compound; symmetry; system; functional; remark; result
gas-phase dissociative electron attachment e⁻ + SiH3(iPr) → SiH2(iPr)⁻ + H; -; -; CCSD(T)//ωB97X-D3(BJ); not checked against measurements; thermochemical onset at 0 K 2.65 eV
MgO; -; silver atom occupying a magnesium lattice site, q = -1, n_def = 1 × 10²⁰ cm⁻³, no scattering by free carriers; r²SCAN + T-matrix and Boltzmann transport; "this method missed its lab check on dopants that give free carriers; the defect's scattering is probably a little low"; "mean phonon-defect scattering rate at 2 THz (force-constant perturbation only) 0.28 ns⁻¹; mean phonon-defect scattering rate at 3 THz (force-constant perturbation only) 1.5 ns⁻¹; mean phonon-defect scattering rate at 4 THz (force-constant perturbation only) 5.5 ns⁻¹; mean phonon-defect scattering rate at 6 THz (force-constant perturbation only) 110 ns⁻¹; mean phonon-defect scattering rate at 8 THz (force-constant perturbation only) 110 ns⁻¹; mean phonon-defect scattering rate at 12 THz (force-constant perturbation only) 170 ns⁻¹"
ordered Hf0.5Zr0.5O2; Pc, monoclinic; aluminum–vacancy complex (Al_Hf–V_O), polar orthorhombic phase, Hf and Zr in alternate (001) planes, charge +1, on the O site with 2 Hf at 2.04 to 2.13 Å and 1 Zr at 2.17 Å, atom: Zr with 6 O at 2.01 to 2.18 Å, 2.4 Å from the defect; HSE06 ΔSCF on r²SCAN geometries; such values missed their lab check, which had only other elements; Zr 3d binding energy shift with respect to the pristine bulk 0.22 eV
Al(C2H5)2I* on Al-terminated Al3Ti(110); -; -; detailed balance with unit sticking on r²SCAN+rVV10//rev-vdW-DF2; "the same calculation in rev-vdW-DF2 missed its lab check on binding energies; some starts fell apart, so it may be short-lived"; "common logarithm of the desorption rate coefficient k_des in s⁻¹ at 200 °C 3.3; common logarithm of the desorption rate coefficient k_des in s⁻¹ at 300 °C 5.9; common logarithm of the desorption rate coefficient k_des in s⁻¹ at 400 °C 7.6"
HfO2; Pca2_1, orthorhombic; nitrogen–vacancy complex (N_O–V_O), energetically preferred configuration in each charge state; HSE06 hybrid DFT; not checked against measurements; "relaxation volume in charge state +1 with the Fermi level at the valence band maximum 1.3 Å3; relaxation volume in charge state +1 with the Fermi level at the conduction band minimum 2.7 Å3; dE_f/dε_∥ ((001) biaxial strain, tension positive, charge state +1, E_F = E_VBM) 38 meV/%; strain sensitivity of the charged-state formation energy at the VBM, q = +1, uniaxial tensile stress along [100], signed per unit tensile strain 9 meV/%"
gas-phase dissociation GeH2Et2⁺ → GeHEt2 + H⁺; -; -; ωB97M-V//ωB97X-D3(BJ); not checked against measurements; E_diss at 0 K 8.09 eV
gas-phase dissociative ionization e⁻ + GaCl2(NMe3) → GaCl(NMe3)⁺ + Cl + 2 e⁻; -; -; ωB97M-V//ωB97X-D3(BJ); not checked against measurements; thermochemical onset at 0 K 10.34 eV
gas-phase dissociation SnCl(OMe)⁻ → Sn(OMe)⁻ + Cl; -; -; ωB97M-V//ωB97X-D3(BJ); not checked against measurements; E_diss at 0 K 4.38 eV
an isolated pair of neutral Si and Sb atoms; -; lowest electronic state found, classical scattering by the repulsive part of the potential, by centre-of-mass energy; scalar-relativistic LDA; not checked against measurements; "momentum transfer cross-section σ_mt at a collision energy of 100 eV 3.96 Å²; momentum transfer cross-section σ_mt at a collision energy of 300 eV 2.38 Å²; momentum transfer cross-section σ_mt at a collision energy of 1000 eV 1.24 Å²"
a-InGaZnO (In:Ga:Zn = 2:1:1); -; "Zn atom (bonded to 3 O; to 4 O without the defect; 3.18 Å from the defect) at an O vacancy (charge +2; the missing O was bonded to 2 In and 1 Ga; nearest metals In at 2.2 Å, Ga at 2.9 Å, Zn at 3.2 Å, In at 3.4 Å and Ga at 3.8 Å)"; r2SCAN meta-GGA; "not checked against measurements; a learned potential made the glass; without the cell's charged background, about 0.2 eV higher per unit of positive charge; with the core hole its sign may differ"; "Zn 1s binding energy shift without final-state effects, relative to the Zn average in the defect-free film 0.55 eV; ΔE_B(Zn 1s, initial state) with respect to the same site in the defect-free cell 0.42 eV"
gas-phase reaction between GeCl4 and SiH2 yielding the insertion product GeCl3SiH2Cl; -; -; ωB97M-V//ωB97X-D3(BJ); -; "H(products) − H(reactants) at 298 K -267.9 kJ mol⁻¹; reaction Gibbs energy Δ_rG at 100 °C and 1 bar -217.2 kJ mol⁻¹; reaction Gibbs energy Δ_rG at 200 °C and 1 bar -202.6 kJ mol⁻¹; reaction Gibbs energy Δ_rG at 300 °C and 1 bar -187.9 kJ mol⁻¹; reaction Gibbs energy Δ_rG at 400 °C and 1 bar -173.3 kJ mol⁻¹"
scission of surface-bound CNH into surface-bound NH and a carbon adatom on the Al/Co termination of CoAl(110); -; -; RPBE//rev-vdW-DF2; -; activation energy from the adsorbed reactant 1.45 eV
a-InGaZnO (In:Ga:Zn = 1:3:2); -; "O atom (neighbours Ga at 1.85 Å (which has 4 O), In at 2.14 Å (4 O), Zn at 2.14 Å (4 O), Zn at 2.16 Å (5 O); 2.4 Å from the defect) at an O vacancy (charge +2; the missing O was bonded to 1 In, 1 Ga and 2 Zn; nearest metals In at 2.4 Å, Zn at 2.5 Å, Zn at 2.8 Å, Ga at 3.0 Å and Ga at 3.3 Å)"; r²SCAN ΔSCF; "not checked against measurements; a learned potential made the glass; without the cell's charged background, about 0.2 eV higher per unit of positive charge"; core-electron binding energy shift ΔCEBE of O 1s from the O mean in the defect-free film 0.34 eV
(001)-cut slab of alpha-PbO2-type TiO2 (Pbcn) with 3 cationic layers and vacuum on both sides; -; Miller indices referred to a 4.5 × 5.5 × 4.9 Å cell, clean surface; r²SCAN+rVV10; "not checked against measurements; the k-mesh can miss a band edge"; electron affinity from the bulk CBM, averaged over both surfaces 4.45 eV
In-Zn-O in the amorphous phase (In:Zn at. ratio 1:3); -; "O atom (bonded to 1 In and 3 Zn; to 1 In and 4 Zn without the defect; 3.22 Å from the defect) at an O vacancy holding one H (charge -1; as H on metal; the missing O was bonded to 1 In and 3 Zn; nearest metals Zn at 1.5 Å, Zn at 1.7 Å, Zn at 1.8 Å, Zn at 2.6 Å and Zn at 2.9 Å)"; r2SCAN meta-GGA; "not checked against measurements; a learned potential made the glass; metals trap two of the electrons, and in HSE06 such forms are almost never as stable as charge +1; without the cell's charged background, about 0.2 eV higher per unit of positive charge; with the core hole its sign may differ"; "O 1s binding energy shift without final-state effects, relative to the O average in the defect-free film -0.09 eV; ΔE_B(O 1s, initial state) with respect to the same site in the defect-free cell 0.05 eV"
amorphous form of InGaZnO4; -; "Zn atom (bonded to 4 O; 3.96 Å from the defect) at an O vacancy holding one H (charge +1; as H on metal; the missing O was bonded to 1 In, 1 Ga and 1 Zn; nearest metals Ga at 2.0 Å, Zn at 2.0 Å, In at 2.5 Å, Zn at 3.2 Å and In at 3.4 Å)"; LAK on r²SCAN geometries; "such values missed their lab check; a learned potential made the glass; the sign means little, as η is near 1"; ⁶⁷Zn quadrupole coupling C_Q (eQV_zz/h) -20.9 MHz